DFT results

Within Slack's formula on r2SCAN's elastic constants, zuktamrurite (iron diphosphide) is found to have a lattice thermal conductivity at 300 K by Slack's formula of 124.4 W/(m K). Experiment gives BaWO4 (I41/a) a thermal conductivity of 3 W/(m K) (single crystal, 298 K). scheelite-type barium tungstate [I41/a] was studied in Slack's formula on r2SCAN's elastic constants, where its lattice thermal conductivity at 300 K by Slack's formula equals 1.6 W/(m K).